## Ga<sub>2</sub>O<sub>3</sub> (amorphous), O atom (bonded to 3 Ga; 2.64 Å from the defect) at an O vacancy (charge 0; the missing O was bonded to 3 Ga; nearest metals Ga at 1.6 Å, Ga at 1.6 Å, Ga at 2.7 Å, Ga at 3.1 Å and Ga at 3.6 Å)
DFT (r2SCAN) results
remark: not checked against measurements; a learned potential made the glass; with the core hole its sign may differ
initial-state chemical shift of the O 1s binding energy from its mean in the defect-free film: 0.28 eV
initial-state contribution to the O 1s binding energy shift, referenced to the same atom with no defect present: 0.22 eV

## amorphous gallium-zinc oxide (2:1 Ga:Zn), O atom (bonded to 2 Ga and 2 Zn; 2.91 Å from the defect) (the lower in shift of 2 such) at an O vacancy holding one H (charge +1; as H on metal; the missing O was bonded to 3 Ga; nearest metals Ga at 1.6 Å, Ga at 2.7 Å, Ga at 3.2 Å, Ga at 3.4 Å and Zn at 3.4 Å)
DFT (r2SCAN) results
remark: not checked against measurements; a learned potential made the glass; without the cell's charged background, about 0.2 eV higher per unit of positive charge; with the core hole its sign may differ
initial-state chemical shift of the O 1s binding energy from its mean in the defect-free film: -0.06 eV
initial-state contribution to the O 1s binding energy shift, referenced to the same atom with no defect present: 0.09 eV

## amorphous phase of In-Ga-Zn-O with 1:2:1 cation stoichiometry, O atom (bonded to 2 Ga and 1 Zn; 3.17 Å from the defect) at an O vacancy with one H 3.5 Å away (charge -1; as H on metal; the missing O was bonded to 1 In and 2 Ga; the metals nearest to the vacant site are In at 1.5 Å, Ga at 1.7 Å, In at 2.6 Å, Ga at 2.9 Å and Ga at 3.2 Å)
DFT (r2SCAN) results
remark: not checked against measurements; a learned potential made the glass; metals trap two of the electrons, and in HSE06 such forms are almost never as stable as charge +1; without the cell's charged background, about 0.2 eV higher per unit of positive charge; with the core hole its sign may differ
initial-state chemical shift of the O 1s binding energy from its mean in the defect-free film: -0.56 eV
initial-state contribution to the O 1s binding energy shift, referenced to the same atom with no defect present: -0.39 eV

## amorphous In-Ga oxide (In:Ga = 1:2), O atom (neighbours Ga at 1.84 Å (which has 4 O), Ga at 1.92 Å (3 O), In at 2.11 Å (5 O); 2.52 Å from the defect) at an O vacancy holding one H (charge -1; as H on metal; the missing O was bonded to 1 In and 2 Ga; nearest metals Ga at 1.8 Å, In at 2.1 Å, Ga at 2.4 Å, In at 3.0 Å and Ga at 3.6 Å)
DFT (r2SCAN) results
remark: not checked against measurements; a learned potential made the glass; it may ionize in a larger cell; metals trap two of the electrons, and in HSE06 such forms are almost never as stable as charge +1; without the cell's charged background, about 0.2 eV higher per unit of positive charge; with the core hole its sign may differ
initial-state chemical shift of the O 1s binding energy from its mean in the defect-free film: 0.58 eV
initial-state contribution to the O 1s binding energy shift, referenced to the same atom with no defect present: 0.47 eV

## amorphous InGaZnO4 (cooled at 3 K/ps), O atom (bonded to 3 In; 2.90 Å from the defect) at an O vacancy with one H 2.3 Å away (charge -1; as H on metal; the missing O was bonded to 2 In and 1 Ga; the metals nearest to the vacant site are Ga at 1.4 Å, In at 1.8 Å, In at 2.2 Å, Ga at 3.3 Å and Zn at 3.5 Å)
DFT (r2SCAN) results
remark: not checked against measurements; a learned potential made the glass; metals trap two of the electrons, and in HSE06 such forms are almost never as stable as charge +1; without the cell's charged background, about 0.2 eV higher per unit of positive charge; with the core hole its sign may differ
initial-state chemical shift of the O 1s binding energy from its mean in the defect-free film: -0.45 eV
initial-state contribution to the O 1s binding energy shift, referenced to the same atom with no defect present: 0.02 eV

## amorphous gallium-zinc oxide (5:1 Ga:Zn), O atom (bonded to 3 Ga; 2.76 Å from the defect) at an O vacancy with one H 2.8 Å away (charge -1; as H on metal; the missing O was bonded to 3 Ga; the metals nearest to the vacant site are Ga at 1.5 Å, Ga at 1.6 Å, Ga at 2.3 Å, Ga at 2.9 Å and Ga at 3.1 Å)
DFT (r2SCAN) results
remark: not checked against measurements; a learned potential made the glass; metals trap two of the electrons; without the cell's charged background, about 0.2 eV higher per unit of positive charge; with the core hole its sign may differ
initial-state chemical shift of the O 1s binding energy from its mean in the defect-free film: -0.17 eV
initial-state contribution to the O 1s binding energy shift, referenced to the same atom with no defect present: 0.00 eV

## amorphous phase of In-Ga-Zn-O with 4:1:1 cation stoichiometry, O atom (bonded to 2 In and 1 Ga; 3.40 Å from the defect) at an O vacancy (charge +2; the missing O was bonded to 3 In; nearest metals In at 2.3 Å, In at 2.4 Å, In at 2.8 Å, In at 3.6 Å and In at 3.6 Å)
DFT (r2SCAN) results
remark: not checked against measurements; a learned potential made the glass; includes a lasting rearrangement of the glass; without the cell's charged background, about 0.2 eV higher per unit of positive charge; with the core hole its sign may differ
initial-state chemical shift of the O 1s binding energy from its mean in the defect-free film: -0.20 eV
initial-state contribution to the O 1s binding energy shift, referenced to the same atom with no defect present: 0.23 eV

## amorphous In-Ga-Zn oxide (In:Ga:Zn = 2:1:3), O atom (neighbours Ga at 1.87 Å (which has 4 O), Ga at 1.92 Å (4 O), Zn at 2.00 Å (4 O); 1.8 Å from the defect) at an O vacancy (charge +2; the missing O was bonded to 1 In, 1 Ga and 2 Zn; nearest metals Zn at 2.2 Å, Ga at 2.3 Å, Zn at 2.4 Å, In at 2.6 Å and Zn at 3.4 Å)
DFT (r2SCAN) results
remark: not checked against measurements; a learned potential made the glass; without the cell's charged background, about 0.2 eV higher per unit of positive charge; with the core hole its sign may differ
initial-state chemical shift of the O 1s binding energy from its mean in the defect-free film: 0.41 eV
initial-state contribution to the O 1s binding energy shift, referenced to the same atom with no defect present: 0.67 eV

## amorphous In-Ga oxide (In:Ga = 1:5), O atom (bonded to 2 In and 1 Ga; 3.02 Å from the defect) at an O vacancy holding one H (charge +1; as H on metal; the missing O was bonded to 3 Ga; nearest metals Ga at 1.7 Å, Ga at 2.1 Å, Ga at 2.2 Å, Ga at 3.4 Å and Ga at 3.6 Å)
DFT (r2SCAN) results
remark: not checked against measurements; a learned potential made the glass; the structure isn't a minimum in HSE06; without the cell's charged background, about 0.2 eV higher per unit of positive charge; with the core hole its sign may differ
initial-state chemical shift of the O 1s binding energy from its mean in the defect-free film: -0.34 eV
initial-state contribution to the O 1s binding energy shift, referenced to the same atom with no defect present: 0.20 eV

## amorphous indium-gallium oxide (2:1 In:Ga), O atom (bonded to 2 In and 2 Ga; 3.57 Å from the defect) at an O vacancy (charge +2; the missing O was bonded to 2 In and 1 Ga; nearest metals Ga at 2.0 Å, In at 2.2 Å, In at 2.6 Å, In at 3.0 Å and Ga at 3.4 Å)
DFT (r2SCAN) results
remark: not checked against measurements; a learned potential made the glass; without the cell's charged background, about 0.2 eV higher per unit of positive charge; with the core hole its sign may differ
initial-state chemical shift of the O 1s binding energy from its mean in the defect-free film: 0.46 eV
initial-state contribution to the O 1s binding energy shift, referenced to the same atom with no defect present: 0.32 eV

## amorphous phase of In-Ga-Zn-O with 1:4:1 cation stoichiometry, O atom (bonded to 3 Ga; 3.80 Å from the defect) at an O vacancy (charge 0; the missing O was bonded to 2 Ga; nearest metals Ga at 1.7 Å, Ga at 1.7 Å, Zn at 2.7 Å, Ga at 2.9 Å and Zn at 3.1 Å)
DFT (r2SCAN) results
remark: not checked against measurements; a learned potential made the glass; with the core hole its sign may differ
initial-state chemical shift of the O 1s binding energy from its mean in the defect-free film: 0.24 eV
initial-state contribution to the O 1s binding energy shift, referenced to the same atom with no defect present: 0.23 eV

## amorphous phase of In-Ga-Zn-O with 1:3:2 cation stoichiometry, O atom (bonded to 3 Ga; 2.95 Å from the defect) at an O vacancy holding one H (charge +1; as H on metal; the missing O was bonded to 3 Ga; nearest metals Ga at 1.8 Å, Ga at 1.8 Å, Ga at 3.3 Å, Ga at 3.4 Å and Ga at 3.4 Å)
DFT (r2SCAN) results
remark: not checked against measurements; a learned potential made the glass; without the cell's charged background, about 0.2 eV higher per unit of positive charge; with the core hole its sign may differ
initial-state chemical shift of the O 1s binding energy from its mean in the defect-free film: 0.64 eV
initial-state contribution to the O 1s binding energy shift, referenced to the same atom with no defect present: -0.09 eV

## amorphous gallium-zinc oxide (1:2 Ga:Zn), O atom (neighbours Ga at 1.86 Å (which has 4 O), Zn at 2.01 Å (3 O), Zn at 2.05 Å (4 O), Zn at 2.15 Å (4 O); 2.57 Å from the defect) at an O vacancy with one H 3.9 Å away (charge -1; as H on metal; the missing O was bonded to 1 Ga and 3 Zn; the metals nearest to the vacant site are Zn at 1.5 Å, Zn at 1.6 Å, Zn at 1.8 Å, Zn at 2.0 Å and Zn at 3.3 Å)
DFT (r2SCAN) results
remark: not checked against measurements; a learned potential made the glass; metals trap two of the electrons, and in HSE06 such forms are almost never as stable as charge +1; without the cell's charged background, about 0.2 eV higher per unit of positive charge; with the core hole its sign may differ
initial-state chemical shift of the O 1s binding energy from its mean in the defect-free film: 0.38 eV
initial-state contribution to the O 1s binding energy shift, referenced to the same atom with no defect present: 0.63 eV

## amorphous indium-zinc oxide (1:3 In:Zn), O atom (bonded to 4 Zn; 3.16 Å from the defect) at an O vacancy holding one H (charge -1; as H on metal; the missing O was bonded to 2 In and 1 Zn; nearest metals Zn at 1.9 Å, In at 2.1 Å, In at 2.2 Å, Zn at 2.6 Å and Zn at 2.9 Å)
DFT (r2SCAN) results
remark: not checked against measurements; a learned potential made the glass; it may ionize in a larger cell; metals trap two of the electrons, and in HSE06 such forms are almost never as stable as charge +1; without the cell's charged background, about 0.2 eV higher per unit of positive charge; with the core hole its sign may differ
initial-state chemical shift of the O 1s binding energy from its mean in the defect-free film: 0.30 eV
initial-state contribution to the O 1s binding energy shift, referenced to the same atom with no defect present: 0.18 eV

## amorphous Ga-Zn oxide (Ga:Zn = 1:5), O atom (bonded to 1 Ga and 2 Zn; 3.37 Å from the defect) at an O vacancy holding two H (charge +2; as one H on metal and a hydroxyl; the missing O was bonded to 2 Ga and 1 Zn; nearest metals Ga at 1.7 Å, Zn at 2.0 Å, Ga at 2.9 Å, Zn at 3.0 Å and Ga at 3.3 Å)
DFT (r2SCAN) results
remark: not checked against measurements; a learned potential made the glass; without the cell's charged background, about 0.2 eV higher per unit of positive charge; with the core hole its sign may differ
initial-state chemical shift of the O 1s binding energy from its mean in the defect-free film: -0.26 eV
initial-state contribution to the O 1s binding energy shift, referenced to the same atom with no defect present: 0.15 eV

## amorphous phase of In-Ga-Zn-O with 2:1:2 cation stoichiometry, O atom (bonded to 1 In, 1 Ga and 2 Zn; 3.09 Å from the defect) at an O vacancy holding one H (charge -1; as H on metal; the missing O was bonded to 2 In and 1 Ga; nearest metals Ga at 1.6 Å, In at 1.6 Å, In at 2.8 Å, Ga at 3.2 Å and Zn at 3.5 Å)
DFT (r2SCAN) results
remark: not checked against measurements; a learned potential made the glass; it may ionize in a larger cell; metals trap two of the electrons, and in HSE06 such forms are almost never as stable as charge +1; without the cell's charged background, about 0.2 eV higher per unit of positive charge; with the core hole its sign may differ
initial-state chemical shift of the O 1s binding energy from its mean in the defect-free film: 0.36 eV
initial-state contribution to the O 1s binding energy shift, referenced to the same atom with no defect present: -0.12 eV

## amorphous phase of In-Ga-Zn-O with 1:3:6 cation stoichiometry, O atom (bonded to 1 Ga and 3 Zn; 3.71 Å from the defect) at an O vacancy with one H 3.6 Å away (charge -1; as H on metal; the missing O was bonded to 4 Zn; the metals nearest to the vacant site are Zn at 1.6 Å, In at 1.6 Å, Zn at 1.9 Å, Zn at 3.3 Å and Zn at 3.5 Å)
DFT (r2SCAN) results
remark: not checked against measurements; a learned potential made the glass; metals trap two of the electrons, and in HSE06 such forms are almost never as stable as charge +1; without the cell's charged background, about 0.2 eV higher per unit of positive charge; with the core hole its sign may differ
initial-state chemical shift of the O 1s binding energy from its mean in the defect-free film: 0.16 eV
initial-state contribution to the O 1s binding energy shift, referenced to the same atom with no defect present: 0.16 eV

## amorphous In-Ga-Zn oxide (In:Ga:Zn = 2:3:1), O atom (bonded to 2 In and 1 Ga; 3.47 Å from the defect) at interstitial H (charge +1; as a hydroxyl; nearest metals Ga at 2.4 Å, In at 2.5 Å, Ga at 2.5 Å, Ga at 2.8 Å and Ga at 3.0 Å)
DFT (r2SCAN) results
remark: not checked against measurements; a learned potential made the glass; includes a lasting rearrangement of the glass; without the cell's charged background, about 0.2 eV higher per unit of positive charge; with the core hole its sign may differ
initial-state chemical shift of the O 1s binding energy from its mean in the defect-free film: -0.33 eV
initial-state contribution to the O 1s binding energy shift, referenced to the same atom with no defect present: -0.19 eV

## amorphous phase of In-Ga-Zn-O with 3:2:1 cation stoichiometry, O atom (bonded to 2 In, 1 Ga and 1 Zn; 2.83 Å from the defect) at interstitial H (charge -1; as a hydroxyl; nearest metals In at 2.6 Å, Zn at 2.6 Å, In at 2.7 Å, Ga at 2.8 Å and Ga at 3.0 Å)
DFT (r2SCAN) results
remark: not checked against measurements; a learned potential made the glass; it may ionize in a larger cell; metals trap two of the electrons, and in HSE06 such forms are almost never as stable as charge +1; without the cell's charged background, about 0.2 eV higher per unit of positive charge; with the core hole its sign may differ
initial-state chemical shift of the O 1s binding energy from its mean in the defect-free film: 0.12 eV
initial-state contribution to the O 1s binding energy shift, referenced to the same atom with no defect present: 0.00 eV

## amorphous phase of In-Ga-Zn-O with 5:1:6 cation stoichiometry, O atom (bonded to 2 In and 2 Ga; 3.89 Å from the defect) at an O vacancy (charge +2; the missing O was bonded to 2 In and 2 Zn; nearest metals Zn at 2.1 Å, In at 2.2 Å, In at 2.6 Å, Zn at 2.8 Å and Zn at 3.1 Å)
DFT (r2SCAN) results
remark: not checked against measurements; a learned potential made the glass; without the cell's charged background, about 0.2 eV higher per unit of positive charge; with the core hole its sign may differ
initial-state chemical shift of the O 1s binding energy from its mean in the defect-free film: 1.18 eV
initial-state contribution to the O 1s binding energy shift, referenced to the same atom with no defect present: 0.25 eV

## amorphous In-Ga oxide (In:Ga = 1:1), O atom (bonded to 1 In and 2 Ga; 1.54 Å from the defect) at interstitial H (charge -1; as a hydroxyl; nearest metals Ga at 2.5 Å, In at 2.5 Å, In at 2.7 Å, In at 2.7 Å and In at 2.8 Å)
DFT (r2SCAN) results
remark: not checked against measurements; a learned potential made the glass; it may ionize in a larger cell; metals trap two of the electrons, and in HSE06 such forms are almost never as stable as charge +1; includes a lasting rearrangement of the glass; without the cell's charged background, about 0.2 eV higher per unit of positive charge; with the core hole its sign may differ
initial-state chemical shift of the O 1s binding energy from its mean in the defect-free film: -0.03 eV
initial-state contribution to the O 1s binding energy shift, referenced to the same atom with no defect present: 0.23 eV

## amorphous Ga-Zn oxide (Ga:Zn = 1:1), O atom (bonded to 1 Ga and 3 Zn; 3.12 Å from the defect) at interstitial H (charge +1; as a hydroxyl; nearest metals Zn at 2.4 Å, Zn at 2.4 Å, Zn at 2.4 Å, Zn at 2.7 Å and Ga at 2.7 Å)
DFT (r2SCAN) results
remark: not checked against measurements; a learned potential made the glass; without the cell's charged background, about 0.2 eV higher per unit of positive charge; with the core hole its sign may differ
initial-state chemical shift of the O 1s binding energy from its mean in the defect-free film: 0.13 eV
initial-state contribution to the O 1s binding energy shift, referenced to the same atom with no defect present: 0.00 eV